crystal; symmetry; case; functional; remark; ¹³C Fermi contact term a [MHz]; anisotropic ¹³C HFC A_aniso (A∥ = A_iso + 2A_aniso) [MHz]
C; Fd-3m; W on C's site, charge -1, spin 1/2, about D2d symmetry, nucleus: C with 3 C at 1.50 Å and 1 W at 1.86 Å, 1.86 Å from the atom with the most spin, mean of 4 alike; r2SCAN on HSE06 geometries; in a test radical the isotropic part was over 25% off the all-electron value; -12.5; 0.77
3C-SiC; F-43m; B on Si's site next to C on Si's site, 3C polytype, charge 0, spin 1/2, about Cs symmetry, nucleus: C with 1 B at 1.64 Å and 3 Si at 1.90 to 1.91 Å, 3.18 Å from the atom with the most spin, mean of 2 alike; r2SCAN on HSE06 geometries; in a test radical the isotropic part was over 25% off the all-electron value; 11.2; 3.16